Computed values

orthorhombic ordered Ge₀.₅Si₀.₅O₂ (Cmmm) (+3.38% shear strain between [001] and [100]) was studied in DFT-PBE (remark: without LO-TO splitting), where its top zone-centre optical mode equals 854 cm^-1.